Calculated properties

optB88-vdW gives beta-SiZr in Cmcm, #63 a mean density of states in a window of roughly ±0.4 eV centred on E<sub>F</sub> of 0.340 states/eV per atom.